First-principles data

Formula; Space group; Case; Functional; First-shell Se bond distance (max.) [angstrom]; Relative change in volume ΔV/V0 [%]
SeOH2; Pca21; at 3 GPa; HSE06+D3; 1.481; -18.23